First-principles data

Fm-3m HoTe(100) deposited on F-43m ZnTe(100) | r²SCAN+rVV10 with HSE06 band edges (remark: this method failed a lab check: a barrier's change between two metals on one substrate; 4f levels left out) | n-type Schottky barrier: 0.630 eV | p-type Schottky barrier: 1.40 eV
P42/mnm Ti2N(110) deposited on P21/c La2SiO5(100) | r²SCAN+rVV10 with HSE06 band edges (remark: this method failed a lab check: a barrier's change between two metals on one substrate) | n-type Schottky barrier: 1.43 eV | p-type Schottky barrier: 4.81 eV
Pnma NiSi(001) on Pmc21 ScAlN2(010) [wurtzite (10-10)] | r²SCAN+rVV10 with HSE06 band edges (remark: this method failed a lab check: a barrier's change between two metals on one substrate) | n-type Schottky barrier: 1.87 eV | p-type Schottky barrier: 2.34 eV
CuZn(110) on Na2O(111) | r²SCAN+rVV10 with HSE06 band edges | n-type Schottky barrier: 2.55 eV
Ir on SiGe(001) | r²SCAN with HSE06 band edges | n-type Schottky barrier: 0.839 eV | p-type Schottky barrier: 0.195 eV
P63/mmc Ru(10-10) deposited on P212121 GeF2(101) | r²SCAN+rVV10 with HSE06 band edges (remark: this method failed a lab check: a barrier's change between two metals on one substrate) | n-type Schottky barrier: 2.44 eV | p-type Schottky barrier: 2.70 eV
PtSi deposited on Si(111) | r²SCAN with HSE06 band edges (remark: this method failed a lab check: a barrier's change on adding atoms) | n-type Schottky barrier: 0.648 eV | p-type Schottky barrier: 0.471 eV; vs measured: PtSi on Si: Schottky barrier for electrons = 0.85 eV (single crystal, n-type, 4e14 cm-3 doping), Schottky barrier for holes = 0.26 eV (p-type)
Fm-3m Cu(100) deposited on Fm-3m CaS(100) | r²SCAN+rVV10 with HSE06 band edges (remark: this method failed a lab check: a barrier's change between two metals on one substrate) | n-type Schottky barrier: 0.697 eV | p-type Schottky barrier: 2.70 eV
Fm-3m Al(110) deposited on Fm-3m K2O(111) | r²SCAN+rVV10 with HSE06 band edges (remark: this method failed a lab check: a barrier's change between two metals on one substrate) | n-type Schottky barrier: 2.51 eV | p-type Schottky barrier: 0.701 eV
ZrSi2 deposited on InAlP2(110) | r²SCAN with HSE06 band edges (remark: this method failed a lab check: a barrier's change between two contacts on one III–V crystal; this method failed a lab check: a barrier's change between two nitrides or other such compounds on Si or Ge) | n-type Schottky barrier: 0.923 eV | p-type Schottky barrier: 1.31 eV
1L PtSe2/Sc(0001) | r²SCAN+rVV10 with HSE06 band edges (remark: the sheet didn't stay whole; this method failed a lab check: a barrier's change between two contacts, against spectra) | n-type Schottky barrier: 1.46 eV | p-type Schottky barrier: 0.284 eV
Fm-3m ZrN(100) deposited on F-43m InP(110) | r²SCAN+rVV10 with HSE06 band edges (remark: this method failed a lab check: a barrier's change between two metals on one substrate) | n-type Schottky barrier: 0.491 eV | p-type Schottky barrier: 0.891 eV
P63/mmc Zn(0001) on Fm-3m SrO(100) | r²SCAN+rVV10 with HSE06 band edges (remark: this method failed a lab check: a barrier's change between two metals on one substrate) | n-type Schottky barrier: 2.20 eV | p-type Schottky barrier: 2.57 eV
a-Y0.5Zr0.5O1.27N0.32 on top of 4H-SiC | r²SCAN with hybrid band edges (remark: a learned potential made the glass; this method failed a lab check: barrier for electrons) | E_c(Y0.5Zr0.5O1.27N0.32) - E_c(4H-SiC): -0.0540 eV
Ni(111) on LaAlO3(10−10) | r²SCAN+rVV10 with HSE06 band edges | n-type Schottky barrier: 2.05 eV
Imma BaAg2(112) deposited on Pm-3m Sr3BiN(110) | r²SCAN+rVV10 with HSE06 band edges (remark: this method failed a lab check: a barrier's change between two metals on one substrate) | n-type Schottky barrier: 0.203 eV
P6/mmm BaAg5(0001) deposited on P63/mmc MoSe2(0001) | r²SCAN+rVV10 with HSE06 band edges (remark: this method failed a lab check: a barrier's change between two metals on one substrate) | n-type Schottky barrier: 0.363 eV | p-type Schottky barrier: 1.04 eV
1L SnS/Pd(111) | r²SCAN+rVV10 with HSE06 band edges (remark: this method failed a lab check: a barrier's change between two contacts, against spectra) | n-type Schottky barrier: 0.964 eV | p-type Schottky barrier: 1.17 eV
Fm-3m Ag(111) deposited on Fm-3m Rb2S(110), coincidence cell 3 | r²SCAN+rVV10 with HSE06 band edges (remark: this method failed a lab check: a barrier's change between two metals on one substrate) | n-type Schottky barrier: 0.955 eV | p-type Schottky barrier: 2.01 eV
monolayer α-In2Se3 (octahedral In down) on Fe(100) | r²SCAN+rVV10 with HSE06 band edges (remark: the sheet didn't stay whole; this method failed a lab check: a barrier's change between two contacts, against spectra) | n-type Schottky barrier: 0.259 eV | p-type Schottky barrier: 1.28 eV
Hf2Si on Ge(110) | r²SCAN with HSE06 band edges | n-type Schottky barrier: 0.475 eV | p-type Schottky barrier: 0.177 eV
P63/mmc PdTe(10-10) deposited on P21/c La2Si2O7(001) | r²SCAN+rVV10 with HSE06 band edges (remark: this method failed a lab check: a barrier's change between two metals on one substrate) | n-type Schottky barrier: 3.76 eV | p-type Schottky barrier: 3.19 eV
Fm-3m Cu(111) deposited on P63/mmc Li3P(0001) | r²SCAN+rVV10 with HSE06 band edges (remark: this method failed a lab check: a barrier's change between two metals on one substrate) | n-type Schottky barrier: 0.105 eV | p-type Schottky barrier: 1.18 eV
TiN deposited on InP(110) | r²SCAN with HSE06 band edges (remark: this method failed a lab check: a barrier's change between two contacts on one III–V crystal; this method failed a lab check: a barrier's change between two nitrides or other such compounds on Si or Ge) | n-type Schottky barrier: 0.249 eV | p-type Schottky barrier: 1.09 eV